First-principles data

| Compound | Space group | System | lab value | Functional | Remark | Ionization energy [eV] |
|---|---|---|---|---|---|---|
| monoclinic ordered GeS0.5Se0.25Te0.25 | Cm | (010) slab, d_slab = 4.0 Å | - | GGA-PBE | - | 5.06 |
| hexagonal trisodium antimonide | - | (0001) slab, d_slab = 19.1 Å | Na3Sb (P63/mmc): ionisation energy = 3.1 eV (film, photoelectric threshold energy, photoemission threshold) | HSE06@PBE | - | 3.15 |
| brizziite (sodium metaantimonate) | - | (11-20) slab, d_slab = 8.0 Å | - | LDA | - | 7.01 |
| Ge5SSe2Te2 | R3m | (11-20) surface, 8.0 Å film | - | LAK | - | 4.65 |
| InSe | R3m | sheet, 1 layer | - | LDA | - | 6.22 |
| trigonal platinum disulphide | P-3m1 | freestanding sheet, N = 4 layers | - | PBE+D3(BJ) | - | 5.30 |
| SrCaCd4Sb4 | C2/m | (010) surface, 4.7 Å film | - | r²SCAN | - | 4.70 |
| rhombohedral diantimony tritelluride | R-3m | freestanding sheet, N = 3 layers | - | PBE+D3 | - | 4.56 |
| lonsdaleite (C) | P63/mmc | (10-11) surface, 4.8 Å film, hydrogen-capped | - | optB88-vdW | - | 4.19 |
| tetragonal ordered YSc0.5In0.5N2 | I-4m2 | (100) slab, d_slab = 7.2 Å | - | GGA-PBE | - | 3.68 |
| lithium gallium diselenide | - | film with its surfaces parallel to the (11-20) planes, around 8 Å in thickness, indices relative to the ordered structure's axes, outermost Se exchanged for Te | - | r2SCAN+D4 | - | 5.94 |
| trigonal In3PSb2 | P3m1 | (11-20) slab, d_slab = 6.8 Å | - | GGA-PBE | - | 4.82 |
| orthorhombic ordered Si0.5Ge0.5 | Imm2 | (010) slab, hydrogen-terminated film, 19.4 Å thick | - | SCAN | - | 4.49 |
| ordered Cs0.5Rb0.5I | - | film with its surfaces parallel to the (11-20) planes, roughly 11 Å in thickness, a {110} face of the cubic parent, outermost rubidium substituted with thallium | - | LDA | - | 5.57 |
| rhombohedral ordered In0.5Al0.5P0.5As0.5 | R3m | (11-20) slab, d_slab = 6.1 Å | - | GGA-PBEsol | - | 5.31 |
| trigonal ordered GaTe0.5Se0.5 | P-3m1 | freestanding sheet, N = 2 layers | - | PBEsol+D3 | - | 5.33 |
| hexagonal KHgAs | P6_3/mmc | (11-20) slab, d_slab = 4.5 Å | - | r²SCAN | - | 2.85 |
| rhombohedral InAlO3 | R3m | (11-20) slab, d_slab = 8.2 Å | - | GGA-PBE | - | 6.43 |
| monoclinic BiSc3SeTe5 | Cm | freestanding sheet, 1 monolayer | - | LDA | doubtful | 5.10 |
| hexagonal actinium mononitride | P6_3mc | (10-10) slab, d_slab = 11.0 Å | - | r²SCAN | - | 1.88 |
| CrSBr | - | sheet | - | r²SCAN | - | 6.40 |
| CuPt-ordered Ga2PAs | R3m | (11-20) surface, 7.8 Å film | - | PBEsol+D3(BJ) | - | 5.06 |
| orthorhombic Ge2N2O | Cmc2_1 | (110) slab, d_slab = 14.8 Å | - | r²SCAN | - | 6.82 |
| BaCd2P2 | P-3m1 | (11-20) surface, 6.7 Å film | - | r²SCAN | - | 3.95 |